* low-density a-InGaZnO₄ (ρ = 4.75 g/cm³), O atom (bonded to 1 In, 1 Ga and 1 Zn; 3.73 Å from the defect) at interstitial H (charge +1; as a hydroxyl; nearest metals Ga at 2.2 Å, Zn at 2.3 Å, Zn at 2.4 Å, In at 3.1 Å and Ga at 3.1 Å): HSE06 on r2SCAN geometries (remark: such values missed their lab check; a learned potential made the glass; includes a lasting rearrangement of the glass) quadrupole coupling C_Q of ¹⁷O 5.88 MHz